First-principles data

Within DFT-r2SCAN, Li2CaOsO6 (space group P2_1/c) is found to have a magnitude of the Ca quadrupole coupling constant of 3.89 MHz and a position of the highest-frequency peak in the calcium NQR spectrum of 0.768 MHz.
TiNbCu2Sn4 (space group P4mm) was studied in DFT-r2SCAN, where its magnitude of the Nb quadrupole coupling constant equals 40.1 MHz, its position of the highest-frequency peak in the niobium NQR spectrum equals 6.68 MHz, its zz component of the Cu electric-field-gradient tensor in its principal axis system equals -0.41 ×10²¹ V/m², its η_Q(Cu) equals 0.52, its magnitude of the Cu quadrupole coupling constant equals 2.18 MHz and its position of the highest-frequency peak in the copper NQR spectrum equals 1.14 MHz.
ScZr4N5 (space group I4/m) was studied in DFT-r2SCAN, where its magnitude of the Zr quadrupole coupling constant equals 2.73 MHz and its position of the highest-frequency peak in the zirconium NQR spectrum equals 0.774 MHz.
SrRu4Ge6 (space group I-42m) was studied in DFT-r2SCAN, where its magnitude of the Ru quadrupole coupling constant equals 65.0 MHz and its position of the highest-frequency peak in the ruthenium NQR spectrum equals 18.6 MHz.
KLiY2Te4 (space group Cmcm) was studied in r2SCAN+rVV10, where its magnitude of the Li quadrupole coupling constant equals 0.052 MHz, its position of the highest-frequency peak in the lithium NQR spectrum equals 0.030 MHz, its zz component of the Y electric-field-gradient tensor in its principal axis system equals -1.34 ×10²¹ V/m² and its η_Q(Y) equals 0.60.
Within r2SCAN+rVV10, KAgMgS2 (space group P2/c) is found to have a magnitude of the S quadrupole coupling constant of 8.74 MHz and a position of the highest-frequency peak in the sulfur NQR spectrum of 4.45 MHz.
Mg2HfTiRh4 (space group P4/mmm) was studied in DFT-r2SCAN, where its magnitude of the Ti quadrupole coupling constant equals 0.705 MHz, its position of the highest-frequency peak in the titanium NQR spectrum equals 0.151 MHz, its zz component of the Rh electric-field-gradient tensor in its principal axis system equals -0.60 ×10²¹ V/m² and its η_Q(Rh) equals 0.35.
LaGaOS2 (space group Pbcm) was studied in DFT-r2SCAN, where its magnitude of the Ga quadrupole coupling constant equals 19.7 MHz, its position of the highest-frequency peak in the gallium NQR spectrum equals 11.4 MHz, its zz component of the O electric-field-gradient tensor in its principal axis system equals 5.56 ×10²¹ V/m², its η_Q(O) equals 0.49, its magnitude of the O quadrupole coupling constant equals 3.44 MHz and its position of the highest-frequency peak in the oxygen NQR spectrum equals 0.990 MHz.
CaLaMgZn (space group P4mm) was studied in DFT-r2SCAN, where its magnitude of the La quadrupole coupling constant equals 23.3 MHz, its position of the highest-frequency peak in the lanthanum NQR spectrum equals 5.00 MHz, its zz component of the Mg electric-field-gradient tensor in its principal axis system equals -0.32 ×10²¹ V/m², its η_Q(Mg) equals 0.00, its magnitude of the Mg quadrupole coupling constant equals 1.55 MHz and its position of the highest-frequency peak in the magnesium NQR spectrum equals 0.466 MHz.
Zr2MoPd (space group P4/mmm) was studied in DFT-r2SCAN, where its magnitude of the Mo quadrupole coupling constant equals 4.39 MHz, its position of the highest-frequency peak in the molybdenum NQR spectrum equals 1.32 MHz, its zz component of the Pd electric-field-gradient tensor in its principal axis system equals 7.62 ×10²¹ V/m², its η_Q(Pd) equals 0.00, its magnitude of the Pd quadrupole coupling constant equals 122 MHz and its position of the highest-frequency peak in the palladium NQR spectrum equals 36.5 MHz.
CsMgPO4 (cesium magnesium phosphate) (space group P2_1/c) was studied in DFT-r2SCAN, where its magnitude of the Mg quadrupole coupling constant equals 1.98 MHz, its position of the highest-frequency peak in the magnesium NQR spectrum equals 0.585 MHz, its zz component of the P electric-field-gradient tensor in its principal axis system equals 0.195 ×10²¹ V/m² and its η_Q(P) equals 0.70.
Mg3CoCl8 (space group R-3m) was studied in r2SCAN+U+rVV10, where its magnitude of the Co quadrupole coupling constant equals 87.9 MHz and its position of the highest-frequency peak in the cobalt NQR spectrum equals 18.8 MHz.
LaScCu2Sn2 (space group P-3m1) was studied in DFT-r2SCAN, where its magnitude of the Sc quadrupole coupling constant equals 0.602 MHz, its position of the highest-frequency peak in the scandium NQR spectrum equals 0.129 MHz, its zz component of the Cu electric-field-gradient tensor in its principal axis system equals 1.63 ×10²¹ V/m², its η_Q(Cu) equals 0.00, its magnitude of the Cu quadrupole coupling constant equals 8.69 MHz and its position of the highest-frequency peak in the copper NQR spectrum equals 4.34 MHz.
GaAlS3 (space group Cmc2_1) was studied in r2SCAN+rVV10, where its magnitude of the Al quadrupole coupling constant equals 1.87 MHz and its position of the highest-frequency peak in the aluminum NQR spectrum equals 0.540 MHz.
Cs2AuIF8 (space group Immm) was studied in DFT-r2SCAN, where its magnitude of the I quadrupole coupling constant equals 3895 MHz and its position of the highest-frequency peak in the iodine NQR spectrum equals 1169 MHz.
Within DFT-r2SCAN, Rb2CrH5 (space group P4/mmm) is found to have a magnitude of the Cr quadrupole coupling constant of 34.0 MHz and a position of the highest-frequency peak in the chromium NQR spectrum of 17.0 MHz.